Simulation summary

elementary step NH<sub>3</sub>* + I* ⟶ NH<sub>2</sub>* + HI* on Ni-terminated δ-phase Ni<sub>2</sub>Si(100) (axes b < a < c) by r2SCAN+rVV10//rev-vdW-DF2 (remark: the same calculation in rev-vdW-DF2 missed its lab check) => activation barrier from the separately adsorbed reactants 2.05 eV
reaction Mo((CH3)3CN)2(N(CH3)2)2* + H* → Mo((CH3)3CN)2(N(CH3)2)* + HN(CH3)2* on Si-terminated Mo3Si(110) by optB88-vdW//rev-vdW-DF2 (remark: the same calculation in rev-vdW-DF2 missed its lab check; a lower path, on which other bonds change too, may exist) => activation barrier from the separately adsorbed reactants 1.17 eV
the reaction MoO2(acac)2* + H* → MoO2(acac)* + Hacac* on Mo(110), Hacac: acetylacetone (enol), acac: acetylacetonate by RPBE//rev-vdW-DF2 (remark: the saddle is only one stage's, and another may be higher; DFT didn't follow the whole path) => activation barrier from the separately adsorbed reactants 1.97 eV
the reaction CH2* + O* → CH* + OH* on Ru(0001) by r2SCAN+rVV10//rev-vdW-DF2 (remark: the same calculation in rev-vdW-DF2 missed its lab check) => activation barrier from the separately adsorbed reactants 1.40 eV